LDA predicts that C4 Zr5 [R-3m, rhombohedral] (remark: doubtful: it includes the strain energy of another functional's geometry) has a formation enthalpy of -0.88 eV atom⁻¹.
PBEsol predicts that LaSbS [P4/nmm] has a formation enthalpy of -1.64 eV atom⁻¹.
HSE06 gives Pt2 Si2 Ti1 Zr1 [P-4m2, tetragonal] a formation enthalpy of -1.15 eV atom⁻¹.
PET-OMat-S (machine-learned potential) gives ordered Ta₂.₅Nb₀.₅Si₂ [P4/m, tetragonal] a formation enthalpy of -0.58 eV atom⁻¹.
BEEF-vdW gives H1 La1 Se1 [P-6m2, hexagonal] a formation enthalpy of -1.51 eV atom⁻¹.
r²SCAN predicts that Hg2 Mg2 S3 Te1 [Cm, monoclinic] has a formation enthalpy of -0.79 eV atom⁻¹.
PBEsol predicts that La2Pt4InPb3 [P-4m2] has a formation enthalpy of -0.57 eV atom⁻¹.
MACE-MPA-0 (machine-learned potential) gives Co5 Fe6 Ni1 [Immm, orthorhombic] a formation enthalpy of -0.04 eV atom⁻¹.
WC gives Al1 O3 Sc1 [P2₁/m, monoclinic] (remark: doubtful: it includes the strain energy of another functional's geometry) a formation enthalpy of -3.34 eV atom⁻¹.
r²SCAN+rVV10+SOC predicts that Ba2Ag4InSn3 [P-4m2] has a formation enthalpy of -0.42 eV atom⁻¹.
PBEsol predicts that Bi1 Cd2 Cs2 P1 [P4mm, tetragonal] has a formation enthalpy of -0.31 eV atom⁻¹.
PET-OMat-S (machine-learned potential) gives Fe3 Mn1 Ni1 Pt1 [Pmm2, orthorhombic] a formation enthalpy of -0.05 eV atom⁻¹.
PBEsol predicts that Al1 Fe1 [R-3m, rhombohedral] (remark: not the ground state) has a formation enthalpy of -0.15 eV atom⁻¹. Experimentally, Al1 Fe1 (Pm-3m) has a formation enthalpy of -51.1 kJ/mol (298 K).
HSE06 gives Zr3Ni [Pm-3n] (remark: doubtful: it includes the strain energy of another functional's geometry) a formation enthalpy of 0.01 eV atom⁻¹.
mBEEF gives Al1 O6 Pb2 Ta1 [R-3, rhombohedral] (remark: doubtful: it includes the strain energy of another functional's geometry) a formation enthalpy of -2.40 eV atom⁻¹.
LDA gives S4 Si1 Zr1 [I4₁/a, tetragonal] (remark: doubtful: it includes the strain energy of another functional's geometry) a formation enthalpy of -1.20 eV atom⁻¹.
PBEsol gives C1 Zr6 [P-31m, trigonal] a formation enthalpy of -0.23 eV atom⁻¹.
LDA gives Au2 Se3 Si1 [Cc, monoclinic] a formation enthalpy of -0.04 eV atom⁻¹.
RPA@r²SCAN gives Hf5Pd3 [P4/mmm] a formation enthalpy of -0.53 eV atom⁻¹.
MACE-MPA-0 (machine-learned potential) predicts that Ni5 Ti3 [Cmmm, orthorhombic] (remark: doubtful: it relaxed to a cell whose proportions differ from the given one's by over 8%) has a formation enthalpy of -0.38 eV atom⁻¹.
PBEsol gives Cr1 Cu6 Pd2 [C2/m, monoclinic] a formation enthalpy of 0.01 eV atom⁻¹.
MACE-MPA-0 (machine-learned potential) predicts that Mo5 Sn2 V1 [P-4m2, tetragonal] has a formation enthalpy of 0.00 eV atom⁻¹.
PET-OMat-S (machine-learned potential) predicts that Li2 Lu2 Pd2 Si1 Sn1 [R3m, rhombohedral] has a formation enthalpy of -0.73 eV atom⁻¹.
MS-B86bl predicts that Cu6 Ir1 Ni1 [P4/mmm, tetragonal] (remark: doubtful: it includes the strain energy of another functional's geometry) has a formation enthalpy of 0.09 eV atom⁻¹.
MACE-MPA-0 (machine-learned potential) gives Au3 Ca2 Ga4 Ni1 [P-4m2, tetragonal] a formation enthalpy of -0.53 eV atom⁻¹.
PBEsol predicts that Sc2 Se2 Sn1 Te2 [P1, triclinic] has a formation enthalpy of -1.00 eV atom⁻¹.
PBEsol predicts that Ag1 Cd2 Pd5 [I4/mmm, tetragonal] has a formation enthalpy of -0.25 eV atom⁻¹.
r²SCAN predicts that Al2 Ga2 N7 Sc3 [I4mm, tetragonal] has a formation enthalpy of -1.35 eV atom⁻¹.
HSE06 gives C2 Cd1 Pb1 Zr4 [P-6m2, hexagonal] (remark: doubtful: it includes the strain energy of another functional's geometry) a formation enthalpy of -0.75 eV atom⁻¹.
PBEsol predicts that Ta3WC4 [Pm-3m] has a formation enthalpy of -0.46 eV atom⁻¹.
r²SCAN predicts that Hf1 Rh8 Zn3 [P3m1, trigonal] has a formation enthalpy of -0.18 eV atom⁻¹.
PET-MAD-S 1.6 (machine-learned potential) gives Li4CaBi2 [R-3m] a formation enthalpy of -0.78 eV atom⁻¹.